DFT results

Crystal	Space group	Method	Harmonic mean of the directional hole effective masses [m_e]
Cu2Al2Te3S	C2	PBEsol	0.287